r2SCAN+rVV10 gives wurtzite GaN with Sc on 25% of the cation sites, with the dopants confined to every second basal plane (stress-free, Ga36Sc12N48 cell, lowest unconstrained path found for polarization reversal in 48 formula units) (remark: not checked against measurements) a ΔE_sw (switching barrier) of 94.1 meV per formula unit.

r2SCAN+rVV10 predicts that polar orthorhombic (Pca21) HfO2 with Mg on 3.12% of the cation sites and compensating vacancies on 1.56% of the O sites ((111) film at +3% biaxial strain, one quasi-random Hf31MgO63 cell, uniform polarization reversal with oxygen crossing the cation planes, through Pbcm) (remark: not checked against measurements) has a ΔE_sw (switching barrier) of 175.5 meV per formula unit, an energy of the switched state relative to the initial state, with the dopant sites unchanged of -3.7 meV per formula unit, a spontaneous polarisation along c, taken as half the switched charge of 74.0 μC/cm² and an out-of-plane spontaneous polarisation of 41.7 μC/cm².

PBEsol predicts that polar o-ZrO2 co-doped on the cation sublattice with In (6.25%) and Ta (6.25%) (σ = 0, Zr28In2Ta2O64 SQS (one configuration), lowest path found for P reversal of 32 f.u., no constraint on the path) (remark: not checked against measurements) has a ΔE_sw (switching barrier) of 37.9 meV per formula unit.

r2SCAN+rVV10 predicts that Li and Ga co-doped wurtzite ZnO (8.33% and 8.33% of cation sites, respectively) (zero external stress, single Zn40Li4Ga4O48 SQS cell, concerted ferroelectric switching via layered hexagonal geometry) (remark: not checked against measurements) has a ΔE_sw (switching barrier) of 71.1 meV per formula unit, an energy of the switched state relative to the initial state, with the dopant sites unchanged of 0.2 meV per formula unit and a spontaneous polarisation along c, taken as half the switched charge of 84.8 μC/cm².